Computed values

OsSi [Pm-3m], free-standing [100] nanowire (d = 1.15 nm), wire stoichiometry Os₁₂Si₁₂, 24 atoms in the 1D unit cell | RPBE on rescaled r²SCAN geometries (remark: run without spin, though it may be magnetic) | DOS at EF 0.682 states/(eV atom)
TaC [Fm-3m], randomly distributed F_C substitutional defects, defect-to-lattice-site ratio 12.0:100, corresponding to 24% of the carbon positions | GGA-PBEsol (remark: the lattice partly rebuilt itself on relaxing) | DOS at EF 0.34 states/(eV atom)
Rh [Fm-3m], randomly distributed Ta_Rh substitutional defects, defect-to-lattice-site ratio 5.8:100 | LDA on PBEsol geometries | DOS at EF 1.2 states/(eV atom)
NiAl [Pm-3m], randomly distributed Zr_Al substitutional defects, defect-to-lattice-site ratio 6.1:100, corresponding to 12% of the aluminum positions | r²SCAN on PBEsol geometries | DOS at EF 0.41 states/(eV atom)
Al₃Sc [Pm-3m], randomly distributed Hf_Sc substitutional defects, defect-to-lattice-site ratio 12.0:100, corresponding to 48% of the scandium positions | GGA-PBEsol | DOS at EF 0.31 states/(eV atom)
Re [P6₃/mmc], freestanding 0.72 nm (10-10) film, 6 atomic layers, Re termination top and bottom, bulk-truncated d12 = 0.80 Å | PBEsol + non-self-consistent spin-orbit coupling on rescaled r²SCAN geometries | DOS at EF 0.961 states/(eV atom)
Nb₃Al [Pm-3n], freestanding 1.76 nm (100) film, 13 atomic planes, Al/Nb termination top and bottom | r2SCAN meta-GGA (remark: magnetic here, unlike the bulk, perhaps spuriously; functionals differ widely on its moments) | DOS at EF 1.13 states/(eV atom)
VSi₂ [P6₂22], freestanding 1.07 nm (10-11) film, 23 atomic planes thick, silicon outermost on each side, initially 0.60 Å from the silicon plane beneath | RPBE on rescaled r²SCAN geometries (remark: functionals differ widely on its moments) | DOS at EF 0.699 states/(eV atom)
NiSi₂ [Fm-3m], randomly distributed Co_Ni substitutional defects, defect-to-lattice-site ratio 2.9:100, corresponding to 9% of the nickel positions | LDA on PBEsol geometries | DOS at EF 0.25 states/(eV atom)
Ni₆₀Al₁₅N₂₅ (amorphous), melt-quenched, ferromagnetic initial moments | LDA on PBEsol geometries (remark: some light atoms bonded to each other; a learned potential made the glass) | DOS at EF 0.58 states/(eV atom)
Mo [Im-3m], randomly placed Ge atoms on Mo sites, 12.0 per 100 lattice sites | GGA-PBEsol | DOS at EF 0.59 states/(eV atom)
NiSi [Pnma], randomly distributed Ag_Ni substitutional defects, defect-to-lattice-site ratio 12.0:100, corresponding to 24% of the nickel positions | r²SCAN on PBEsol geometries | DOS at EF 0.33 states/(eV atom)
TiSi [Pnma], chemical (antisite) disorder, S = 0.75, where S = 1 is full order and S = 0 a random alloy, magnetic moments started ferromagnetic | GGA-PBEsol (remark: the lattice partly rebuilt itself on relaxing; a cell changed shape, which a film might not allow; relaxed without spin) | DOS at EF 0.62 states/(eV atom) | E − E_perfect per atom 0.285 eV/atom
Pt [Fm-3m], free-standing 1.13 nm thick (111) film, 5 atomic layers, with 7.5 N atoms/nm² adsorbed in an ordered layer on the top face | GGA-PBEsol (remark: the adsorbed layer is unstable against desorbing as molecules) | electronic density of states D(EF) per atom of the conducting material 1.79 states/(eV atom)
Ta₂N [P-3m1], freestanding 0.7 nm (01-11) film, 9-atomic-layer slab, Ta-terminated on both sides, unrelaxed spacing of 0.18 Å to the subsurface N layer | r2SCAN meta-GGA | DOS at EF 0.454 states/(eV atom)
W [Im-3m], randomly distributed In_W substitutional defects, defect-to-lattice-site ratio 3.0:100 | LDA on PBEsol geometries | DOS at EF 0.44 states/(eV atom)